Simulation summary

compound & space group & functional & net spin moment [Bohr magnetons per atom] \\
\hline
AgGaI4 & P-42c & r²SCAN+rVV10 & 0.0 \\